crystal & symmetry & functional & remark & E$_{mix}$ (ref. Tl$_{2}$GeCl$_{3}$I$_{3}$ and In$_{2}$GeCl$_{3}$I$_{3}$, both R3m) [meV atom⁻¹] \\
\hline
TlInGeCl3I3 & R3m & PET-OMat-S (machine-learned potential) & doubtful: the cell and its end members may not have kept one structure & -0.409 \\